Simulation summary

Formula; Space group; Functional; Result
Fe1 Ge2 Ru1 Sr1; I4̄m2, no. 119; PBEsol; "elastic stiffness coefficient c13 69.17 GPa; elastic stiffness coefficient c33 109.6 GPa; elastic stiffness coefficient c44 63.26 GPa; max. atomic spin moment ms 1.721 Bohr magnetons; νH 0.269"
I1 Na1 O6 Pd1; P312, no. 149; PBEsol; "elastic stiffness coefficient c13 21.73 GPa; elastic stiffness coefficient c33 44.58 GPa; elastic stiffness coefficient c44 16.49 GPa; νH 0.275"
Ba1 Ge1 Ni2; R3̄m, no. 166; PBEsol; "elastic stiffness coefficient c13 30.96 GPa; elastic stiffness coefficient c33 110.3 GPa; elastic stiffness coefficient c44 11.88 GPa; νH 0.328; longitudinal sound velocity vl (polycrystalline) 4.064 km s⁻¹; speed of sound (shear waves, polycrystal) 2.057 km s⁻¹"
TlCdInBr6; P312; PBEsol; "elastic stiffness coefficient c13 13.28 GPa; elastic stiffness coefficient c33 15.87 GPa; elastic stiffness coefficient c44 7.75 GPa; νH 0.340; longitudinal sound velocity vl (polycrystalline) 2.294 km s⁻¹; speed of sound (shear waves, polycrystal) 1.130 km s⁻¹"